DFT results

Q: What does r2SCAN give for a neutral Co-on-Ir antisite in ZrIrCo4 [F-43m] (24-atom cell)?
A: The average nearest-neighbor outward relaxation at the defect site is -0.006 Å and the maximum host-atom displacement is 0.010 Å.

Q: What does r2SCAN give for a neutral missing Te atom (next to 4 Mg) in Mg3Zn3S4Te2 [P3m1] (36-atom simulation cell)?
A: The average nearest-neighbor outward relaxation at the defect site is -0.342 Å and the maximum host-atom displacement is 0.491 Å.

Q: What does r2SCAN give for neutral antisite Pd on the Ti sublattice (site 2 of 3) in Ti5Pd3 [P4/mmm] (32-atom simulation cell)?
A: The average nearest-neighbor outward relaxation at the defect site is 0.016 Å and the maximum host-atom displacement is 0.137 Å.

Task: estimate the r2SCAN result for a neutral W vacancy (site 2 of 3) in W3Rh5 [Amm2] (32-atom cell).
Answer: average nearest-neighbor outward relaxation at the defect site -0.030 Å and maximum host-atom displacement 0.071 Å

Q: What does r2SCAN give for a neutral missing O atom (5-fold site) in LiBa4Ta3O12 [Im-3m] (40-atom simulation cell)?
A: The average nearest-neighbor outward relaxation at the defect site is 0.085 Å and the maximum host-atom displacement is 0.156 Å.

Q: What does r²SCAN+D3(BJ) give for a neutral missing Te atom in Zr2Se3Te [C2/m] (36-atom simulation cell)?
A: The average nearest-neighbor outward relaxation at the defect site is 0.316 Å and the maximum host-atom displacement is 0.333 Å.

Task: estimate the r2SCAN result for a neutral missing Ge atom (site 6 of 11) in Sn4Ge11Si [P3m1] (48-atom simulation cell).
Answer: average nearest-neighbor outward relaxation at the defect site -0.237 Å and maximum host-atom displacement 0.310 Å

Q: What does r2SCAN give for a neutral missing Ge atom in SnGeTe2 [Fdd2] (32-atom simulation cell)?
A: The average nearest-neighbor outward relaxation at the defect site is 0.110 Å and the maximum host-atom displacement is 0.360 Å.

Q: What does r2SCAN give for neutral antisite Rb on the Ca sublattice in Rb2CaCl2I2 [I4/mmm] (35-atom simulation cell)?
A: The average nearest-neighbor outward relaxation at the defect site is 0.227 Å and the maximum host-atom displacement is 0.357 Å.

Q: What does r2SCAN give for neutral antisite Cd on the In sublattice in CuCd2InSe4 [Cm] (32-atom simulation cell)?
A: The average nearest-neighbor outward relaxation at the defect site is 0.022 Å and the maximum host-atom displacement is 0.082 Å.

Task: estimate the r2SCAN result for a neutral missing Ru atom in La2Ru2GeSi [P4mm] (24-atom simulation cell).
Answer: average nearest-neighbor outward relaxation at the defect site -0.054 Å and maximum host-atom displacement 0.114 Å

Task: estimate the r2SCAN result for a neutral missing Nb atom (site 2 of 2) in TaNb4VN6 [R3] (48-atom simulation cell).
Answer: average nearest-neighbor outward relaxation at the defect site 0.065 Å and maximum host-atom displacement 0.074 Å

Task: estimate the r2SCAN result for a neutral N vacancy in Ca9Bi3N2 [P-3m1] (28-atom cell).
Answer: average nearest-neighbor outward relaxation at the defect site 0.108 Å and maximum host-atom displacement 0.126 Å

Task: estimate the r2SCAN result for a neutral missing Zr atom in Hf3Zr3NiBi2 [P31m] (27-atom simulation cell).
Answer: average nearest-neighbor outward relaxation at the defect site -0.023 Å and maximum host-atom displacement 0.118 Å

Task: estimate the r2SCAN result for a neutral missing Co atom (next to 7 Fe and 1 Ge) in Fe5Co6Ge [Immm] (24-atom simulation cell).
Answer: average nearest-neighbor outward relaxation at the defect site -0.071 Å and maximum host-atom displacement 0.104 Å

Q: What does r2SCAN give for a neutral missing Co atom in RuIr2Co [I-4m2] (32-atom simulation cell)?
A: The average nearest-neighbor outward relaxation at the defect site is 0.001 Å and the maximum host-atom displacement is 0.029 Å.

Task: estimate the r2SCAN result for a neutral missing N atom in In4NP3 [Amm2] (32-atom simulation cell).
Answer: average nearest-neighbor outward relaxation at the defect site 0.191 Å and maximum host-atom displacement 0.507 Å

Task: estimate the r2SCAN result for neutral antisite Au on the Zn sublattice in NiAu2Zn [P4/mmm] (32-atom simulation cell).
Answer: average nearest-neighbor outward relaxation at the defect site 0.044 Å and maximum host-atom displacement 0.072 Å

Q: What does r2SCAN give for a neutral missing Al atom (site 1 of 2) in Sc4Al3N7 [C2/m] (42-atom simulation cell)?
A: The average nearest-neighbor outward relaxation at the defect site is 0.159 Å and the maximum host-atom displacement is 0.226 Å.

Q: What does r2SCAN give for neutral antisite Rh on the Na sublattice in NaRhSe2 [R-3m] (28-atom simulation cell)?
A: The average nearest-neighbor outward relaxation at the defect site is -0.124 Å and the maximum host-atom displacement is 0.155 Å.

Task: estimate the r2SCAN result for a neutral missing O atom (site 2 of 2) in NaBaTa2O6 [Cmmm] (30-atom simulation cell).
Answer: average nearest-neighbor outward relaxation at the defect site -0.012 Å and maximum host-atom displacement 0.132 Å

Q: What does r2SCAN give for a neutral missing La atom in LaY5Al4 [P4/mmm] (40-atom simulation cell)?
A: The average nearest-neighbor outward relaxation at the defect site is -0.111 Å and the maximum host-atom displacement is 0.747 Å.

Q: What does r2SCAN give for a neutral missing F atom in K2PdF6 [P-3m1] (27-atom simulation cell)?
A: The average nearest-neighbor outward relaxation at the defect site is -0.058 Å and the maximum host-atom displacement is 0.298 Å.

Q: What does r2SCAN give for a neutral Zn vacancy (next to 4 Al and 8 Zn) in Zn7Al [C2/m] (32-atom cell)?
A: The average nearest-neighbor outward relaxation at the defect site is -0.044 Å and the maximum host-atom displacement is 0.051 Å.

Task: estimate the r²SCAN+D3(BJ) result for a neutral Zr-on-Hf antisite (site 1 of 3) in Hf3ZrS6Se2 [Pm] (24-atom cell).
Answer: average nearest-neighbor outward relaxation at the defect site 0.018 Å and maximum host-atom displacement 0.023 Å

Task: estimate the r²SCAN+D3(BJ) result for neutral antisite Ta on the Zr sublattice in ZrTaS2Te2 [P3m1] (24-atom simulation cell).
Answer: average nearest-neighbor outward relaxation at the defect site -0.106 Å and maximum host-atom displacement 0.109 Å

Q: What does PBEsol give for a neutral missing Pt atom (site 1 of 2) in NpPt3 [P63/mmc] (32-atom simulation cell)?
A: The average nearest-neighbor outward relaxation at the defect site is -0.035 Å and the maximum host-atom displacement is 0.151 Å.

Task: estimate the r2SCAN result for a neutral missing O atom (1-fold site) in BaScV2O8 [P-3m1] (36-atom simulation cell).
Answer: average nearest-neighbor outward relaxation at the defect site -0.178 Å and maximum host-atom displacement 2.393 Å

Task: estimate the r2SCAN result for a neutral missing Y atom (site 2 of 3) in Y5Sc3Sb8 [R-3m] (32-atom simulation cell).
Answer: average nearest-neighbor outward relaxation at the defect site -0.080 Å and maximum host-atom displacement 0.081 Å

Task: estimate the r2SCAN result for neutral antisite Zr on the Nb sublattice in Zr2Nb [P4/nmm] (24-atom simulation cell).
Answer: average nearest-neighbor outward relaxation at the defect site 0.039 Å and maximum host-atom displacement 0.069 Å

Task: estimate the r2SCAN result for a neutral missing Cu atom in AuCuNi3Sn2 [P1] (35-atom simulation cell).
Answer: average nearest-neighbor outward relaxation at the defect site 0.002 Å and maximum host-atom displacement 0.088 Å

Q: What does r2SCAN give for a neutral missing Ba atom in BaYCo2O5 [P4/mmm] (36-atom simulation cell)?
A: The average nearest-neighbor outward relaxation at the defect site is 0.058 Å and the maximum host-atom displacement is 0.082 Å.